The 48 In atoms in amorphous oxide of In and Zn in the atomic ratio 2:1 (quenched, defect-free, sample ID 1) was studied in r2SCAN with semicore states (remark: such values missed their lab check, which had only other elements; a learned potential made the glass), where its overall mean magnitude of the ¹¹⁵In NMR quadrupolar coupling C_Q equals 240 MHz, its site-averaged magnitude of the ¹¹⁵In NMR quadrupolar coupling C_Q (3 sites with 4 O in the first coordination shell) equals 296 MHz, its site-averaged magnitude of the ¹¹⁵In NMR quadrupolar coupling C_Q (19 sites with 5 O in the first coordination shell) equals 270 MHz and its site-averaged magnitude of the ¹¹⁵In NMR quadrupolar coupling C_Q (26 sites with 6 O in the first coordination shell) equals 211 MHz.
An N atom (bonded to 2 C and Al, and to Ru of the surface; one of 2 alike) of intact adsorbed Al(NMe2)3 on pristine RuAl (110) facet (1.00 nm⁻² coverage) was studied in r2SCAN ΔSCF on r2SCAN+rVV10 geometries (remark: not checked against measurements), where its core-level N 1s binding-energy shift (relative to N bonded to 2 C and Al in gaseous Al(NMe2)3, after adding the adsorbate-free surface's work function) equals -0.13 eV, its initial-state part of the N 1s shift (relative to N bonded to 2 C and Al in gaseous Al(NMe2)3, after adding the adsorbate-free surface's work function) equals 2.34 eV and its final-state (screening) part of the N 1s shift (relative to N bonded to 2 C and Al in gaseous Al(NMe2)3, after adding the adsorbate-free surface's work function) equals -2.47 eV.
Within r2SCAN+rVV10, the band of the Si-O stretch of OH bonded to Si (mixed with the motion of the slab's own bonds; 3 modes per cell) at the reacting site before the step O-H* + Si(nPr)(OMe)3 → O-Si(nPr)(OMe)2* + MeOH on a-SiO2 with 4.1 surface OH sites per nm² (supercell cross-section 1.5 nm²) (remark: not checked against measurements; one small patch, and a learned potential made the glass; less sure, as it couples to atoms that were held) is found to have an infrared intensity per cell for polarization perpendicular to the surface of 110 km/mol.
In on Hf's site in monoclinic HfO2 (P21/c) (charge -1, no free-carrier scattering, 1e20 defects/cm³, axes a < b < c) was studied in PBEsol (partly with r2SCAN force constants) + T-matrix and Boltzmann transport (remark: the same calculation in r2SCAN missed its lab check on dopants that give free carriers; the defect's scattering is probably a little low; the host's anharmonic force constants fit less well than usual), where its lattice thermal conductivity κ_lat in the [100] direction at 300 K equals 12.4 W/(m·K), its κL along b at 300 K equals 14.2 W/(m·K) and its κ_lat normal to the ab plane at 300 K equals 10.7 W/(m·K).
Within r2SCAN+rVV10, wurtzite Ga0.75Sc0.25N with 16.7% Lu on the cation sublattice (zero pressure, one Ga28Sc12Lu8N48 SQS) is found to have an effective CN of N of 3.8 and an average bond length of N of 2.014 Å.
Within PBEsol on rescaled r2SCAN geometries, a free-standing 0.78 nm diameter [001] nanowire of TiAl (P4/mmm) (indices of the four-atom cell, 12 atoms per repeat, as Al6Ti6, 300 K, current along the wire) (remark: not checked against measurements; very sensitive to the Fermi level) is found to have a ballistic conductance Gb of 2.84 G₀, a Sharvin conductance per unit cross section GSh/A of 0.470 ×10¹⁵ S/m², a ballistic conductance per unit area relative to bulk of 0.634, an electrical conductivity normalized to the bulk value for the same constant relaxation time of 0.387 and a max(Gup, G_down)/G_total in the ballistic limit of 50 %.
Within r2SCAN on r2SCAN+rVV10 geometries, intact adsorbed Co(CO)3(NO) on adsorbate-free Si(100) with buckled Si-Si dimers in a p(2×2) arrangement (0.85 nm⁻² coverage) is found to have an E_vac(with adsorbate) − E_vac(without adsorbate) of 0.11 eV.
The Frank partial of vacancy type in C (Fd-3m) (Burgers vector 1/3⟨111⟩, line along ⟨110⟩, fault plane (111), lowest core structure found, dipole array with cores 11 Å apart) was studied in dielectric-dependent r2SCAN hybrid on r2SCAN geometries (remark: not checked against measurements; a split core, whose energy depends on the cell), where its E_core + Eel + ESF per unit length of dislocation equals 3.605 eV/Å.